r2SCAN+rVV10 predicts that Li2ZnSiS4 [Pc] has a crystal density of 2.55 g cm⁻³, a decomposition energy ΔEd (compound minus competing phases) of -25 meV/atom and a cohesive energy per atom of 3.93 eV/atom. DFT-PBE gives NiH [Pm-3m] a crystal density of 6.77 g cm⁻³, a decomposition energy ΔEd (compound minus competing phases) of 76 meV/atom, a cohesive energy per atom of 3.47 eV/atom and a DOS at EF of 0.59 per eV per atom. r2SCAN+U gives FeSb2O6 [P1] a net magnetic moment μ of 0.00 μB per atom. DFT-PBE predicts that lead(II) oxide [P4/nmm] has a crystal density of 8.02 g cm⁻³, a decomposition energy ΔEd (compound minus competing phases) of -181 meV/atom and a cohesive energy per atom of 4.13 eV/atom. When PbO (P4/nmm) is measured, the density is 9.2 g/cm³ (litharge) and the cohesive energy is 3.4214 eV per atom (red, 0 K). DFT-PBE predicts that Sc2Hf5O13 [P1] has a theoretical VBM–CBM gap of 4.18 eV. r2SCAN+rVV10 predicts that ZIS [Imma] has a net magnetic moment μ of 0.00 μB per atom. DFT (r2SCAN) predicts that CsCeCuSe3 [Cmcm] has a net magnetic moment μ of 0.00 μB per atom. hybrid DFT (HSE06) predicts that rubidium auride [Cmcm] has a theoretical VBM–CBM gap of 0.27 eV. DFT (r2SCAN) predicts that MnSc2VO6 [R3] has an atomic volume of 11.0 Å³/atom. r2SCAN+U fit to orders predicts that Mn2F5 [Pc] has a magnon bandwidth W from a fit to the energies of magnetic configurations of 60 meV, a paramagnetic Curie temperature θp by total-energy mapping of magnetic orders of 140 K, a spin-wave speed c from a spin model fitted to the energies of magnetic orderings of 5.2 km s⁻¹ and a Néel temperature in the mean-field approximation from a fit to the energies of magnetic configurations of 276 K. Measurements on Mn2F5 (phase not stated) find a Curie-Weiss temperature of -45 K (magnetic susceptibility). hybrid DFT (HSE06) predicts that PbSnF6 [R-3] has a theoretical VBM–CBM gap of 6.60 eV. DFT (r2SCAN) predicts that breathing pyrochlore CuInCr4Se8 has a crystal density of 5.62 g cm⁻³, a decomposition energy ΔEd (compound minus competing phases) of -30 meV/atom and a cohesive energy per atom of 3.68 eV/atom. r2SCANh predicts that InAlP2 [Pmc21] has an atomic volume of 22.8 Å³/atom. diffusion Monte Carlo on cohesion (with LDA's fixed nodes) gives Ca2Si [Fm-3m] a DMC atomization energy per atom of 3.29 eV/atom. r2SCAN+D4 gives (C6O2Cl4)(Cl2) [C2/m] a net magnetic moment μ of 0.00 μB per atom. r2SCAN+U predicts that Ca4NiO5 [C2/m] has an atomic volume of 12.8 Å³/atom. DFT (r2SCAN) gives strontium azide [I422] a crystal density of 2.74 g cm⁻³, a decomposition energy ΔEd (compound minus competing phases) of 68 meV/atom and a cohesive energy per atom of 4.57 eV/atom. Experiment gives Sr(N3)2 (Fddd) a density of 2.73 g/cm³. r2SCAN+rVV10 predicts that CrBr2F2 [Cmmm] has an atomic volume of 19.5 Å³/atom. r2SCAN+rVV10 predicts that NiSnO2(OH)2 [P21/c] has an atomic volume of 8.7 Å³/atom. DFT (r2SCAN) predicts that K3CoAs2 [C2/m] has a net magnetic moment μ of 0.00 μB per atom. PBEsol+DMFT at 600 K predicts that CaTi2O4-type magnesium chromite has a magnetic-ion character at the poorer band edge in DMFT, set to 0 if gapless or if a wide band determines the gap of 80 % and a mean persistent Cr moment (DMFT) of 2.9 Bohr magnetons. r2SCAN+U gives RbFeF3 [P-1] an atomic volume of 15.4 Å³/atom. r2SCAN with independent particles and HSE06's gap, at 589 nm gives YBeScO4 [Pnma] (gap: HSE06, wavelength: 589, thickness: 500) an index of refraction at λ = 589 nm (if hν is below the direct bandgap) of 1.89 and a double refraction at 589 nm (if that is longer than the direct-gap wavelength) of 0.055. DFT (r2SCAN) gives ThRu2P2 [Pnma] an atomic volume of 16.4 Å³/atom.